First-principles data

## cubic Laves phase Co2Nb, (001) biaxial strain, ε = -3%
PBE results
calculated band gap Eg: 0.00 eV
measured: unstrained Co2Nb (MgCu2 type, Fd-3m): band gap 0 eV (a metal, no gap)

## Mo4S3Se5 (space group No. 8), +1% strain along [010], no Poisson relaxation
LDA results
remark: doubtful
CBM effective mass: 0.70 m_0

## CoGeNiSi (space group No. 4), (001) biaxial strain, ε = +2%
PBE results
volume: 12.2 Å³/atom

## rock-salt NaF (space group Fm-3m)
PBE+D3(BJ) results
K0: 52 GPa
measured: bulk modulus 46.5 GPa (ultrasonic)